The Al–F complex (Al_Si–F_O) in zircon-type HfSiO4 (charge +1, spin 1/2, about C1 symmetry, nucleus: O with 1 Al at 1.79 Å and 2 Hf at 2.20 to 2.36 Å, with the most spin) was studied in HSE, where its net p spin on the atom (in its PAW sphere) equals 0.661 electrons.

Within HSE, C on O's site next to Si on Hf's site in HfZrO4 (Pc) (polar orthorhombic phase, Hf and Zr in alternate (001) planes, charge +1, spin 1/2, on the O site with 2 Hf and 1 Zr at a mean 2.11 Å, about C1 symmetry, nucleus: O with 2 Zr at 2.02 to 2.16 Å and 1 Hf at 2.08 Å, 2.78 Å from the atom with the most spin) is found to have a net p spin on the atom (in its PAW sphere) of 0.017 electrons.

Substitutional Au on the Ga site in beta-Ga2O3 (charge +1, spin 1/2, on the Ga site with 6 O at a mean 2.00 Å, about C1 symmetry, nucleus: O with 3 Ga at 1.87 to 2.05 Å and 1 Au at 2.25 Å, 2.25 Å from the atom with the most spin) was studied in HSE, where its net p spin on the atom (in its PAW sphere) equals 0.165 electrons.

Within HSE, La on Al's site next to interstitial H in alpha-Al2O3 (R-3c) (charge 0, spin 1/2, about C1 symmetry, nucleus: O with 3 Al at 1.82 to 1.94 Å, 1 H at 1.97 Å and 1 La at 2.15 Å, 1.97 Å from the atom with the most spin) (remark: this charge is never the stable one) is found to have a net p spin on the atom (in its PAW sphere) of 0.038 electrons.

The F–vacancy complex (F_O–V_O) in hexagonal GeO2 (charge 0, spin 1/2, about C1 symmetry, nucleus: O with 2 Ge at 1.74 to 1.78 Å, 4.13 Å from the atom with the most spin) was studied in HSE (remark: this charge is never the stable one), where its net p spin on the atom (in its PAW sphere) equals 0.055 electrons.

Within HSE, the Lu–Zr complex (Lu_Hf–Zr_Hf) in monoclinic HfO2 (charge +1, spin 1, about C1 symmetry, nucleus: O with 3 Hf at 2.04 to 2.17 Å, 2.61 Å from the atom with the most spin) is found to have a net p spin on the atom (in its PAW sphere) of 0.096 electrons.

Within HSE, substitutional Cd on the Mg site in periclase (MgO) (charge +1, spin 1/2, about D2h symmetry, nucleus: O with 5 Mg at 2.12 to 2.16 Å and 1 Cd at 2.14 Å, with the most spin, mean of 2 alike) is found to have a net p spin on the atom (in its PAW sphere) of 0.196 electrons.

Within HSE, the B–Be complex (B_Al–Be_Al) in w-AlN (charge 0, spin 1/2, about C1 symmetry, nucleus: N with 4 Al at 1.87 to 1.90 Å, 2.93 Å from the atom with the most spin) is found to have a net p spin on the atom (in its PAW sphere) of 0.017 electrons.

The Ga–N complex (Ga_Zr–N_O) in m-ZrO2 (charge -1, spin 1/2, on the O site with 3 Zr at a mean 2.09 Å, about C1 symmetry, nucleus: O with 4 Zr at 2.13 to 2.30 Å, 3.06 Å from the atom with the most spin) was studied in HSE (remark: this charge is never the stable one), where its net p spin on the atom (in its PAW sphere) equals 0.008 electrons.

The N–vacancy complex (N_O–V_Y) in C-type Y2O3 (charge +1, spin 1/2, on the Y site with 6 O at a mean 2.28 Å, about C1 symmetry, nucleus: O with 1 N at 1.36 Å and 3 Y at 2.43 to 2.74 Å, 1.36 Å from the atom with the most spin, mean of 2 alike) was studied in HSE, where its net p spin on the atom (in its PAW sphere) equals 0.107 electrons.

Within HSE, the S–F complex (S_O–F_i) in α-quartz SiO2 (charge 0, spin 1/2, about C1 symmetry, nucleus: O with 2 Si at 1.61 to 1.62 Å, 2.88 Å from the atom with the most spin) is found to have a net p spin on the atom (in its PAW sphere) of 0.016 electrons.

Ag on Ti's site in tetragonal SrTiO3 (I4/mcm) (charge 0, spin 1/2, about C1 symmetry, nucleus: O with 1 Ti at 1.96 Å, 1 Ag at 1.99 Å and 3 Sr at 2.62 to 2.82 Å, 1.99 Å from the atom with the most spin) was studied in HSE (remark: this charge is never the stable one; some of the distortion may be the host's own), where its net p spin on the atom (in its PAW sphere) equals 0.028 electrons.